Calculated properties

At the HSE level, P replacing N (P(N)) in wurtzite GaN in P6₃mc (charge +1, spin 1/2, about C1 symmetry, nucleus: Ga with 3 N at 1.90 to 1.92 Å and 1 P at 2.29 Å, 2.29 Å from the atom with the most spin) shows a ⁶⁹Ga quadrupolar coupling constant CQ of 40.5 MHz, a quadrupole asymmetry parameter of 0.15, an atomic spin population (Voronoi partitioning) of 0.053 electrons, a s contribution to the site's PAW-sphere spin magnetisation of -0.006 electrons, a l = 1 component of the spin population in the atom's PAW sphere of 0.032 electrons and a d-projected spin magnetization within the atom's PAW sphere of 0.019 electrons.
At the DD-PBE0 on HSE06 geometries level, Cr replacing Ga (Cr(Ga)) in monoclinic Ga₂O₃ (charge +1, spin 1, on the Ga site with 6 O at a mean 2.00 Å, about Cs symmetry, nucleus: Ga with 4 O at 1.83 to 1.89 Å, 3.44 Å from the atom with the most spin, mean of 2 alike) shows a ⁶⁹Ga quadrupolar coupling constant CQ of 19.3 MHz and an atomic spin population (Voronoi partitioning) of 0.001 electrons.